* gas-phase reaction GeH3(NHtBu) → GeH3(NH2) + Me2C=CH2: PBE0-D3(BJ) modulus of the imaginary harmonic frequency of the transition structure 1074 cm⁻¹, C-H distance of the breaking bond at the TS 1.723 Å, N-C distance of the breaking bond at the TS 1.626 Å, N···H separation in the TS structure for the nascent bond 1.130 Å
* gas-phase reaction SiH3(NSi2H6) + H2O → SiH3(OH) + disilazane, NSi2H6: disilylamido: PBE0-D3(BJ) modulus of the imaginary harmonic frequency of the transition structure 1094 cm⁻¹, O-H distance of the breaking bond at the TS 1.280 Å, Si-N distance of the breaking bond at the TS 1.924 Å, N···H separation in the TS structure for the nascent bond 1.213 Å, Si···O separation in the TS structure for the nascent bond 1.957 Å
* gas-phase reaction MoO2Cl2 + NH3 → MoO2Cl(NH2) + HCl: PBE0-D3(BJ) modulus of the imaginary harmonic frequency of the transition structure 550 cm⁻¹, N-H distance of the breaking bond at the TS 1.401 Å, Mo-Cl distance of the breaking bond at the TS 3.139 Å, Cl···H separation in the TS structure for the nascent bond 1.456 Å, Mo···N separation in the TS structure for the nascent bond 2.039 Å
* gas-phase reaction RuF6 + NH3 → RuF5(NH2) + HF: PBE0-D3(BJ) modulus of the imaginary harmonic frequency of the transition structure 185 cm⁻¹, N-H distance of the breaking bond at the TS 1.688 Å, Ru-F distance of the breaking bond at the TS 2.734 Å, F···H separation in the TS structure for the nascent bond 0.943 Å, Ru···N separation in the TS structure for the nascent bond 2.630 Å